Simulation summary

ordered Al0.5Ga0.5 (P4/mmm, No. 123), at 6 GPa
functional: PBE
lowest Γ-point phonon frequency excluding acoustic modes (imaginary reported as negative): 151.0 cm-1

Mn6PbGaC2 (P4/mmm)
functional: SevenNet-0 (machine-learned potential)
ΔHf: 0.00 eV/atom

C6NbTa5 (P-6, No. 174), at 6 GPa
functional: PBE
near-Fermi-level density of states (DOS, window half-width ≈ 0.4 eV): 0.499 states/eV per atom

AgSrN (P42/mmc)
functional: TPSS
remark: doubtful: it includes the strain energy of another functional's geometry
ΔHf: -0.20 eV/atom

SbGaN2 (P3m1)
functional: GW (G₀W₀@PBE)
theoretical band gap: 0.55 eV

Ba (Im-3m)
functional: PET-OMAD-S (machine-learned potential)
modulus of rigidity (Hill average): 5.36 GPa
aggregate Young's modulus Y (VRH): 12.85 GPa
elastic constant C11: 13.38 GPa
elastic constant C12: 4.00 GPa
elastic constant C44: 5.85 GPa
ν (Hill average): 0.200
experimental value: shear modulus = 4.9 GPa (bcc), Young's modulus = 12.4 GPa (bcc), C11 = 12.6 GPa (single crystal), C12 = 8 GPa (single crystal), C44 = 10 GPa (bcc), Poisson's ratio = 0.28 (bcc)

CaO6SrZr2 (Fm-3m, No. 225)
functional: SCAN
remark: doubtful
mh* (harmonic average over directions): 1.279 m0

NbO6Sr2Ti (P4/mmm, No. 123), (001) plane strained biaxially by -3%, remaining dimensions unchanged
functional: PBE
remark: doubtful: the k-mesh, or the interpolation on it, may be too coarse
near-Fermi-level density of states (DOS, window half-width ≈ 0.2 eV): 0.185 states/eV per atom

quartz-type BO4P
functional: HSE06@PBE
theoretical band gap: 9.42 eV

SrPbPI (Pmm2)
functional: PBE+D3
mean atomic volume: 44.3 A^3/atom

Be5HgTe6 (Cm, No. 8)
functional: PET-MAD-S 1.6 (machine-learned potential)
lowest Γ-point phonon frequency excluding acoustic modes (imaginary reported as negative): 45.72 cm-1

BBe2F2LiO3 (R32, No. 155)
functional: PBE+D3(BJ)
theoretical Eg (direct): 6.294 eV